Calculated properties

SrRh2B2 (Fddd), (1 1 1)-oriented surface, top layer Sr, then B by r²SCAN -> surface energy γ 1.22 J/m²
CuZn2InSe4 (I-42m), (001) surface, ending in half a plane of Zn over 2 Se by r²SCAN -> surface energy γ 0.55 J/m²
Co3Si4 (C2/m), (0 1 0)-oriented surface, top layer Co3Si4, then Co3Si4 by r²SCAN -> surface energy γ 1.95 J/m²
LaPdGe2 (Cmcm), (1 3 1)-oriented surface, top layer Pd, then Ge by r²SCAN -> surface energy γ 0.94 J/m²
CsP7 (Pbcm), (110) surface, ending in 2 Cs over P by r2SCAN+rVV10 -> surface energy γ 0.27 J/m²
plutonium monosulfide (R-3m), (01-12)-oriented surface, top layer PuS, then PuS by r²SCAN -> surface energy γ 0.81 J/m²
Y3Au (Pnma), (1 0 0)-oriented surface, top layer 2 Y, then Au by r²SCAN -> surface energy γ 1.17 J/m²
monoclinic strontium metaniobate, (0 0 1)-oriented surface, top layer 2 O, then Sr by r²SCAN -> surface energy γ 1.20 J/m²